Simulation summary

compound & symmetry & theory & largest spin moment on one atom [μB] \\
\hline
Ni2OS & R-3m, #166 & PBEsol & 0.682 \\